Simulation summary

Co7ZnB4(0 2 1) surface (#38) / DFT (r2SCAN) / specific surface energy 2.66 J/m²
Ag2GeTe3 (#9) / DFT (r2SCAN) / heat of formation -0.09 eV/atom
Rb2WO3(SeO3) (#62), (0 0 1) face / DFT (r2SCAN) / valence band maximum below the vacuum level 5.87 eV
lead tetroxide (Pb3O4) (#55) / DFT (r2SCAN) / lattice thermal conductivity along the a axis at 300 K from the Boltzmann transport equation with r2SCAN 1.55 W/m-K / BTE-calculated b-direction phonon thermal conductivity κ_ph at 300 K in r2SCAN 1.19 W/m-K / lattice thermal conductivity κ_L in the c direction at 300 K from the phonon BTE with the r2SCAN functional 3.04 W/m-K / phonon mean free path at 50% cumulative lattice thermal conductivity at 300 K (BTE, r2SCAN) 6.1 nm / Tr(κ_L)/3 of the isotopically pure material at 300 K (BTE, r2SCAN functional) 1.93 W/m-K / four-phonon contribution to the total scattering rate of heat-carrying phonons at 300 K (BTE, r2SCAN) 17.1 %
platinum diarsenide (PtAs2) (#205) / Boltzmann transport with scattering in proportion to the density of states (r²SCAN's bands fitted to HSE06's, with spin-orbit coupling) / S (n-type, 10²¹ cm⁻³, 600 K, 1/τ ∝ DOS) 28 μV K⁻¹ / Seebeck coefficient α with DOS-proportional scattering at a p-type doping level of 10²¹ cm⁻³ and 600 K 20 μV K⁻¹
Th3Ni4Ge4 (#71) / Ziman's formula (on r²SCAN's electron-phonon coupling, with PBEsol's spin-orbit correction) / d ln ρ_e-ph/dT at T = 300 K (r2SCAN, SOC-corrected where applicable) 0.351 % per K
Nd2Bi(1 1 4) surface (#139) / r²SCAN+rVV10 / E_vac − E_F 3.19 eV
Cs2BaSb (F-43m) / DFT (r2SCAN) / shear modulus of elasticity 4 GPa / elastic modulus (E) 12 GPa
t-hafnium dioxide / an optimally tuned hybrid (PBE-based, with a spin-orbit correction) / computed band gap indirectness (E_dir − E_g) from the optimally tuned hybrid 0.07 eV
BiCuO2 (P21/m) / Meep, on r²SCAN with the gap of HSE06 / ER of the wire-grid polarizer (WGP) at 248 nm 28.7 dB / wire-grid polarizer transmittance at 248 nm 47 %
LiAgSc2S4 (Imma) / hybrid DFT (HSE06) / computed band gap 2.02 eV
K4In4Ge19 (#218) / hybrid DFT (HSE06) / computed band gap 0.58 eV
Po3Se4 (#166) / r²SCAN+rVV10, from the Fermi surface / average plasma frequency 6.75 eV
orthorhombic I titania(0 1 0) surface / DFT (r2SCAN) / valence band maximum below the vacuum level 8.77 eV; vs measured: TiO2 (phase not stated): ionisation energy = 7.3 eV
NaPtAlO4(0 0 1) surface (#74) / DFT (r2SCAN) / specific surface energy 1.32 J/m²
GaAl3O6(0001) surface (#148) / DFT (r2SCAN) / specific surface energy 1.52 J/m²
hexagonal molybdenum ditelluride / AMSET without the carriers' screening of phonons (r²SCAN's bands fitted to HSE06's, with spin-orbit coupling) / relative contribution of polar optical phonons to electron scattering in the pure crystal at 600 K 85 % / n-type power factor anisotropy at 600 K (AMSET, best-axis peak over worst-axis value at the same doping) 1.1 / maximum n-type power factor along the best axis at 600 K (AMSET) 115.1 μW/(cm K²) / electrical conductivity at an electron concentration of 10¹⁹ cm⁻³ and 600 K (AMSET) 161 S/cm / μ_n from AMSET at 600 K and 10¹⁹ electrons/cm³ 101 cm²/(V s)
BaSn5S6 (Pmn21), temperature: 600, bands: hse06, carriers: holes, doping: 19 / r²SCAN's bands fitted to HSE06's (with spin-orbit coupling) / HSE06+SOC band gap of the bands used 1.56 eV
Pb3Ti4SnW4O24 (P1) / DFT (r2SCAN) / shear modulus of elasticity 57 GPa / elastic modulus (E) 147 GPa
Y5As3 (#193) / DFT (r2SCAN) / spectral bandwidth of optical hyperbolicity 0.00 eV / C* 7 / perceptual lightness L* 67 / a* (CIE 1976 L*a*b*) 5 / yellowness (b*) 4 / minimum plasma energy over polarizations 2.14 eV
lithium metavanadate (LiVO3) (#14), (0 1 0) face / DFT (r2SCAN) (remark: perhaps lowered by a distortion) / specific surface energy 0.44 J/m²
CaGa2P2 (#166) / HSE06+D3 / heat of formation -0.81 eV/atom
La3Cu3Sb4 (#220) / DFT (r2SCAN) / volume 24.2 Å³/atom
YTa3O9 (#11) / r²SCAN, Reuss's bound at 300 K / Reuss bulk modulus K_R at 300 K (r2SCAN) 143.7 GPa
ZnGaAsS (#160) / a fit to the RPA's screening (on r²SCAN's bands) / inverse screening length 1.24 Å⁻¹
CoRh3O6 (#146), temperature: 300 / Boltzmann equation in r²SCAN / orientationally averaged κ_lat at 300 K from r2SCAN 52.8 W/m-K / lattice contribution to the thermal conductivity along the least conducting axis at 300 K, calculated by solving the BTE with the r²SCAN functional 52.30 W/m-K / lattice thermal conductivity anisotropy ratio κ_max/κ_min at 300 K (BTE, r2SCAN) 1.03 / r2SCAN Boltzmann-equation mean phonon linewidth relative to frequency at 300 K 0.40 % / Wigner coherence term as a fraction of the total lattice thermal conductivity at 300 K (r2SCAN, Boltzmann transport) 0.00 %
LaSi3N5 (#19) / DFT (r2SCAN) / volumetric mass density 4.56 g/cc / energy above the lowest-energy combination of other phases -12 meV atom⁻¹ / energy of cohesion 6.13 eV/atom
RbCdAlTe3 (C2/c) / hybrid DFT (HSE06) / heat of formation -0.83 eV/atom
Ta2VN5(0 2 3) surface (#63) / DFT (r2SCAN) / specific surface energy 0.96 J/m²
chalcopyrite BeCN2, no spin / hybrid DFT (HSE06) / heat of formation -0.44 eV/atom
Cu3Co2AlO6 (P-3m1) / r²SCAN+U / B_0 195 GPa
HfGe (#62) / DFT (r2SCAN) / slope of wavenumber versus pressure for the highest mode at the Brillouin zone centre 3.32 cm⁻¹ per GPa / Gruneisen parameter of the highest-frequency Gamma-point phonon 1.87 / pressure derivative of the highest Raman-active phonon frequency 3.32 cm⁻¹ per GPa / lowest Grüneisen coefficient of Brillouin-zone-centre vibrations with frequencies exceeding 50 cm⁻¹ 1.31 / bulk modulus from hydrostatic compression 138 GPa / ω_max(Γ) without LO-TO splitting 244 cm⁻¹